r2SCAN run on BaSeO4 (I41/a) finished: root-mean-square displacement of Ba along one axis at 0 K = 0.040 Å, root-mean-square displacement of Se along one axis at 0 K = 0.039 Å, root-mean-square displacement of O along one axis at 0 K = 0.069 Å
r2SCAN+U run on CoAl3O6 (R3) finished: root-mean-square displacement of Co along one axis at 0 K = 0.031 Å, root-mean-square displacement of Al along one axis at 0 K = 0.041 Å, root-mean-square displacement of O along one axis at 0 K = 0.047 Å
r2SCAN run on α-Bi(SeO3)Cl finished: root-mean-square displacement of Bi along one axis at 0 K = 0.036 Å, root-mean-square displacement of Se along one axis at 0 K = 0.043 Å, root-mean-square displacement of Cl along one axis at 0 K = 0.062 Å, root-mean-square displacement of O along one axis at 0 K = 0.066 Å
r2SCAN run on Nd3Si2O8Cl (Pnma) finished: root-mean-square displacement of Nd along one axis at 0 K = 0.031 Å, root-mean-square displacement of Si along one axis at 0 K = 0.040 Å, root-mean-square displacement of O along one axis at 0 K = 0.057 Å, root-mean-square displacement of Cl along one axis at 0 K = 0.058 Å